Calculated properties

amorphous Ga-Zn oxide (Ga:Zn = 1:1), H atom (neighbours Ga at 1.60 Å (which has 3 O), Ga at 1.97 Å (4 O); nearest O at 2.30 and 2.52 Å) at an O vacancy holding one H (charge 0; as H on metal; the missing O was bonded to 3 Ga; nearest metals Ga at 1.8 Å, Ga at 1.9 Å, Ga at 2.3 Å, Zn at 3.1 Å and Zn at 3.2 Å) | HSE06 on r2SCAN geometries (remark: not checked against measurements; a learned potential made the glass; this form is never the stable one in HSE06) | ¹H isotropic hyperfine coupling constant: 5.4 MHz | weakest principal hyperfine coupling to the hydrogen-1 nucleus: 3.4 MHz | ¹H hyperfine coupling tensor principal component (intermediate in magnitude): 4.3 MHz | ¹H HFCC (largest-magnitude principal component): 8.5 MHz
amorphous In-Zn oxide (In:Zn = 1:3), H atom (neighbours Zn at 1.68 Å (which has 3 O), Zn at 1.78 Å (3 O); nearest O at 2.66 and 2.71 Å; H at 1.98 Å) with the most spin in its sphere at an O vacancy holding two H (charge +1; as two H on metals; the missing O was bonded to 1 In and 3 Zn; nearest metals Zn at 1.9 Å, Zn at 2.1 Å, Zn at 2.2 Å, In at 2.4 Å and Zn at 3.0 Å) | r2SCAN (remark: a learned potential made the glass; the structure isn't a minimum in HSE06; this form is never the stable one in HSE06) | ¹H isotropic hyperfine coupling constant: 465 MHz | weakest principal hyperfine coupling to the hydrogen-1 nucleus: 464 MHz | ¹H hyperfine coupling tensor principal component (intermediate in magnitude): 464 MHz | ¹H HFCC (largest-magnitude principal component): 468 MHz